## Ta4NbVN6 (P-6)
PBEsol results
cell volume per atom: 10.9 Å^3/atom

## Lu3InGaN5 (R3m, no. 160)
SevenNet-l3i5 (machine-learned potential) results
C44: 77.75 GPa
Hill-averaged Poisson ratio: 0.314
polycrystalline longitudinal sound velocity: 5.403 km/s
polycrystalline shear wave velocity: 2.812 km/s
θ_D from elastic constants: 403.0 K